Calculated properties

With r2SCAN, we obtain for TiIr3Ga2 (space group Cmmm) a Ti-site Vzz of 1.14 ×10²¹ V/m², an EFG asymmetry (Ti) of 0.03, a Ti NQCC (absolute value) of 6.83 MHz and a frequency of the uppermost Ti NQR line of 1.46 MHz.